Simulation summary

Calculations on a neutral missing manganese atom in MnIr3Al2 (P4/mmm, no. 123) (24-atom supercell) with r²SCAN yield a maximum host-atom displacement of 0.091 angstrom.
With HSE, we obtain for an atomically thin sheet of SnGeO3 (P2_1/c, no. 14) (2-layer stack) a calculated VBM–CBM gap of 3.1 eV.
Calculations on a neutral missing silicon atom (next to 5 Si, 2 Ti, 2 W and 1 Zr) in ZrTiW2Si8 (C222, no. 21) (24-atom supercell) with r²SCAN yield an average outward breathing displacement of the defect's nearest neighbours of -0.039 angstrom and a maximum host-atom displacement of 0.180 angstrom.
With HSE, we obtain for W2Rh3Zn (P4/mmm, no. 123) a calculated VBM–CBM gap of 0.0 eV.
With v2-sregTM, we obtain for the (110) surface of Sr2Ir (Fm-3m) (10.1 Å film) a calculated VBM–CBM gap of 0.0 eV.
With GGA-PBEsol, we obtain for neutral interstitial germanium in AcMoGeO6 (P312, no. 149) (27-atom supercell) (remark: doubtful) a density of electronic states g(E) within roughly 0.4 eV on either side of the Fermi level of 0.241 states/eV per atom, a spin polarization ratio near the Fermi energy of 41.64 %, a net spin magnetization integrated over the cell of 2.608 μB and a maximum site-projected spin moment of 1.347 μB.
With PET-OMAD-S (machine-learned potential), we obtain for epsilon1-Cu3Ge an atomic volume of 12 Å³ per atom.
Calculations on Hf2Ni2AlSb (I-42d, no. 122) with PET-OMat-S (machine-learned potential) yield a lowest zone-center optical phonon frequency (negative if imaginary) of 87.00 cm-1.
Calculations on AuAgCuIn3 (C2/m) with r²SCAN yield a separation of the closest pair of atoms of 2.638 angstrom.
Calculations on silicon on the antimony site (site 1 of 4) in In3AlAs2Sb2 (Cm, no. 8) (substituted fraction x = 1/8) with GGA-PBEsol yield an energy of substitution of 1.0 eV.
Calculations on a neutral Ti vacancy in ZrTi2Fe3 (P4/mmm) (54-atom cell) with r²SCAN (remark: doubtful) yield a density of electronic states g(E) within roughly 0.4 eV on either side of the Fermi level of 0.337 states/eV per atom.
With r2SCAN+rVV10, we obtain for B substituting for Sn in 1T-SnSe2 (P-3m1) (1 in 9) an energy of substitution of 2.7 eV.
With HSE, we obtain for NaBeSb (P6_3/mmc, no. 194) a ΔEf of -0.3 eV/atom.
Calculations on PdSn4 (P4/nbm, no. 125) with GGA-PBEsol yield a calculated VBM–CBM gap of 0.0 eV.
Calculations on lead on the platinum site in CaPt2O4 (P4_2/mmc, no. 131) (substituted fraction x = 1/8) with r²SCAN yield an a of 5.797 angstrom, a cell length c of 5.720 angstrom, a ⟨d⟩ from the doped site to its 4 NNs of 2.164 angstrom and a volume change per atom of 4.094 %.
With SevenNet-l3i5 (machine-learned potential), we obtain for lead on the aluminum site in Ca3Al2P4 (C2/c, no. 15) (substituted fraction x = 1/8) an energy of substitution of 2.3 eV.